First-principles data

We ran DFT-r2SCAN on an In atom (bonded to 6 O; 3.33 Å from the defect) at interstitial H (charge +1; as a hydroxyl; nearest metals In at 2.6 Å, In at 2.6 Å, In at 2.8 Å, Ga at 3.3 Å and In at 3.3 Å) in amorphous InGaZnO4 (a-InGaZnO4) (remark: not checked against measurements; a learned potential made the glass; without the cell's charged background, about 0.2 eV higher per unit of positive charge; with the core hole its sign may differ) and found that its initial-state In 1s core-level binding energy shift relative to the In average in the defect-free film is 0.07 eV and its In 1s binding energy shift without final-state effects, relative to the same atom in the absence of the defect is 0.10 eV.